Simulation summary

An Al_Ru center in Ru2Al3 [I4/mmm] was studied in PBEsol + defect scattering theory (remark: not checked against measurements), where its Δρ0,avg/c in the dilute limit equals 43.6 μΩ cm per at.%.
A free-standing 1.35 nm diameter [110] nanowire of CuAl2 [I4/mcm] (84 atoms per repeat, as Al56Cu28) was studied in PBEsol on rescaled r²SCAN geometries (remark: this method missed its lab check on elements' work functions), where its workfunction ϕ equals 4.27 eV.
Within PBE0-D3(BJ)//ωB97X-D3(BJ), the gas-phase dissociation Hf(OiPr)3 → Hf(OiPr)2 + OiPr (remark: not checked against measurements) is found to have a bond strength (BDE, 0 K) of 4.94 eV.
Within HISS, H_i defect in amorphous In-Ga-Zn oxide, cation ratio In:Ga:Zn = 3:1:2 (remark: a learned potential made the glass; not checked against measurements; some of its traps are shallow in r2SCAN, and may ionise in a larger cell) is found to have a site-to-site variation (standard deviation) of the +1/-1 defect level of 0.25 eV and a σ of ε(+1/-1) over sites, after any downhill hop at each charge of 0.24 eV.